| Crystal | Space group | System | Functional | Remark | Classical energy barrier to three-dimensional migration (no ZPE) [eV] | 3D diffusion barrier with r2SCAN zero-point correction [eV] |
|---|---|---|---|---|---|---|
| Ti | P63/mmc | S migration by the interstitial mechanism | RPBE on rescaled r2SCAN geometries | not checked against measurements | 1.49 | 1.47 |
| TiC | Fm-3m | migration of the nitrogen interstitial, host C pushed off its site and replaced by N in the relaxed initial state | r2SCAN+rVV10 on rescaled r2SCAN geometries | not checked against measurements; the lowest interstitial has a host atom off its site, which may take a high barrier to reach; in the undisturbed crystal it would dissolve less, bind to vacancies much more strongly and perhaps move faster | 3.04 | 3.03 |